Computed values

| crystal | symmetry | method | enthalpy of formation [eV atom⁻¹] |
|---|---|---|---|
| Cs2NaBi | Cmcm, No. 63 | r2SCAN meta-GGA | -0.5 |
| Mn2InTiTe5 | P3, No. 143 | r²SCAN+rVV10 | -0.6 |
| KAl2SbO6 | C2/m | r²SCAN+rVV10 | -2.6 |
| Mo2SiO6 | C2/m, No. 12 | r2SCAN meta-GGA | -2.2 |
| Al5B12 | P6/mmm | r2SCAN meta-GGA | -0.1 |
| Zr2Nb2Mn3 | P6/mmm | r2SCAN meta-GGA | -0.1 |
| Mg11V5O16 | Pm | r²SCAN+U | -2.8 |
| Sc2ZrRu | Fm-3m, No. 225 | r2SCAN meta-GGA | 0.0 |
| ZrGaSi | Cmcm | r2SCAN meta-GGA | -0.6 |
| CoPtGa2Te6 | P2_1/m, No. 11 | r²SCAN+rVV10 | -0.3 |
| CrC3O6 | P-1, No. 2 | r²SCAN+U+rVV10 | -1.5 |
| Ni2GaAs | Pmn2_1, No. 31 | r²SCAN+rVV10 | -0.3 |